Computed values

A Re atom occupying a C lattice site in 4H-SiC (Wyckoff 2a site, 4-fold coordinated by Si, mean neighbour distance 1.89 Å) was studied in G₀W₀@r2SCAN + r2SCAN relaxation energies (remark: spin-orbit coupling matters here, and is left out; less sure for a partly filled d or f shell; an unsure finite-size correction; a charge may not be stable; the host's gap may be too narrow; not converged with the cell's size; not checked against measurements), where its (3+/2+) level relative to the valence band maximum equals 0.67 eV.

Ga on N's site in wurtzite GaN (P63mc) (net spin 2 μB at charge 0 and 1 μB at charge -1) was studied in DD-r2SCAN, where its (0/1−) level relative to the valence band maximum equals 2.88 eV and its (0/1−) level's depth below the conduction band minimum equals 0.81 eV.

A C atom occupying a Cd lattice site in zincblende CdS (#216) was studied in DD-RSH-CAM, where its (2+/1+) level relative to the valence band maximum equals 1.42 eV, its (2+/1+) level's depth below the conduction band minimum equals 1.26 eV, its (1+/0) level relative to the valence band maximum equals 2.20 eV and its (1+/0) level's depth below the conduction band minimum equals 0.48 eV.

Within DD-r2SCAN, a Ni atom occupying a La lattice site in A-La₂O₃ (lowest-energy configuration for each charge state) (remark: not checked against measurements) is found to have a (0/1−) level relative to the valence band maximum of 2.02 eV, a pressure coefficient of ε(0/-1) − E_V of 6 meV/GPa and a shift per unit pressure of the (0/-1) trap depth measured from the conduction band edge, E_C − E_T of -3 meV/GPa.